We ran rVV10 on NaTaOCl4 (C2) (-1.6% equibiaxial strain in (100)) (remark: without LO-TO splitting) and found that its highest-frequency Γ mode without LO–TO splitting is 551 1/cm. We ran GGA-PBEsol on Ca2SnGeS4 (P2/m) (lattice parameters set to Ca2SnGeSe4 values) and found that its min. optical phonon freq. at Γ (imag. as negative) is -91.73 1/cm. We ran HSE on TaMo2N3 (Amm2) and found that its formation enthalpy is -0.59 eV/atom. We ran r2SCAN+rVV10 on 1T-HfSe2 and found that its average volume per atom is 25.2 A^3/atom. When infinite-layer LaNiO2 (-0.8% equibiaxial strain in (001)) is calculated with LDA+U (remark: doubtful), the E_strained − E_unstrained is 1.941 meV/atom and the avg. in-plane stress (+ = tension) is -3.263 GPa. When intermetallic Zr2FeRh (P4/mmm) is calculated with LAK, the N(E) within ~0.2 eV of E_F is 0.620 states/eV per atom, the mean Fermi speed is 3.976 10⁵ m/s, the spin polarization around the Fermi energy is 21.13 % and the maximum local spin moment is 2.094 μB. When MgZn3Se2Te2 (P3m1) (-2.4% biaxial strain in the (0001) plane) is calculated with HSE, the min. optical phonon freq. at Γ (imag. as negative) is 30.39 1/cm. When Hf3Co6AlIn2 (Immm) is calculated with r²SCAN, the formation enthalpy is -0.36 eV/atom. When La2Zn2AsSbO2 (P4mm) is calculated with HSE, the calculated minimum direct energy gap is 0.858 eV. When Mg2Hg2TeSe3 (Fmm2) is calculated with HSE, the formation enthalpy is -0.80 eV/atom. When KCaClBr2 (Cmcm) is calculated with GGA-PBEsol, the calculated band-gap energy is 4.55 eV. We ran BLYP on the barium lead telluride Ba4PbTe5 (I4/mmm) and found that its direction-averaged hole mass m_h (harmonic mean) is 0.458 mₑ. We ran SevenNet-l3i5 (machine-learned potential) on the barium gold silicide BaAu2Si (Pmmn) and found that its formation enthalpy is -0.54 eV/atom. We ran DSH on In3Ga4P6As (R3m) (+1.5% equibiaxial strain in (0001)) and found that its calculated band-gap energy is 1.50 eV. When the lanthanum iron aluminum oxide La2FeAlO6 (I4/m) is calculated with HSE (remark: not the ground state), the formation enthalpy is -3.07 eV/atom. When Mn3HgTe4 (R3m) is calculated with r²SCAN (remark: not the ground state), the theoretical density is 5.495 g/cm³, the average nearest-neighbour interatomic distance is 2.765 angstrom, the unit cell dimension a is 4.552 angstrom, the c is 44.25 angstrom and the mean distance between the manganese site and the 4 closest atoms is 2.765 angstrom. We ran r²SCAN on intermetallic Mg3Y6Cu2Ni (Cmmm) (-1% equibiaxial strain in (010)) and found that its average volume per atom is 23.9 A^3/atom. We ran HSE on the nickel silicide NiSi (Pmmn) (sheared by +1.5% between the [010] and [100] axes) and found that its N(E) within ~0.2 eV of E_F is 0.203 states/eV per atom, its mean Fermi speed is 7.436 10⁵ m/s, its E_strained − E_unstrained is 0.990 meV/atom and its shear stress is 1.940 GPa. We ran PBE0-1/3 on ordered In0.875Al0.125As (R3m) and found that its calculated band-gap energy is 1.62 eV. We ran GGA-PBEsol on MgCd2ZnS4 (P-42m) and found that its average volume per atom is 22.7 A^3/atom. When HfSn2S5Se (Cm) (-3% uniaxial deformation along [001]) is calculated with MS1, the calculated minimum direct energy gap is 1.242 eV. When V4NiZn (P4/mmm) is calculated with GGA-PBEsol, the formation enthalpy is -0.08 eV/atom. We ran PBEsol+DMFT on the iron cadmium selenide FeCd3Se4 (P-42m) and found that its calculated band-gap energy is 0.37 eV. When the tin lead silicide Sn2Pb3Si3 (Amm2) is calculated with N12 (remark: doubtful: the cell and its end members may not have kept one structure), the mixing enthalpy with respect to Amm2 Sn5Si3 and Amm2 Pb5Si3 is 66.11 meV/atom. When intermetallic Mg2CuSn (P4/mmm) is calculated with r²SCAN, the intrinsic resistivity at 300 K is 8.4 micro-ohm cm. When Cd3Zn2SeSTe3 (Cm) is calculated with optB88-vdW, the direction-averaged hole mass m_h (harmonic mean) is 0.165 mₑ. When intermetallic CuIn2 (Fm-3m) is calculated with r²SCAN, the formation enthalpy is -0.08 eV/atom. We ran HLE16 on the rubidium chromium sulfide RbCrS2 (R3m) and found that its maximum local spin moment is 3.704 μB. We ran HSE on intermetallic Au2In3 (P-3m1) and found that its N(E) within ~0.2 eV of E_F is 0.309 states/eV per atom. We ran HSE on the strontium tin phosphide SrSnP (P4/nmm) and found that its formation enthalpy is -0.80 eV/atom. Experimentally, unstrained SnO2 (rutile, P42/mnm) has a highest zone-centre phonon of 776 cm⁻¹ (B2g Raman). When cubic SnO2 (Pa-3) (+1% [111] uniaxial strain, lateral dimensions fixed) is calculated with N12 (remark: without LO-TO splitting), the highest-frequency Γ mode without LO–TO splitting is 631 1/cm. We ran GGA-PBEsol on Ca6GeO8 (Fm-3m) and found that its min. optical phonon freq. at Γ (imag. as negative) is 131.0 1/cm, its mean phonon thermal conductivity κ_ph at a temperature of 300 K is 8.311 W m-1 K-1, its Tr(κ_L)/3 at 300 K with zero isotopic mass variance is 8.391 W m-1 K-1, its mean electronic dielectric constant ε_∞ is 3.654, its n_avg (long-wavelength limit, mean over directions) is 1.911 and its linear birefringence (e-ray index minus o-ray index) is 0.000.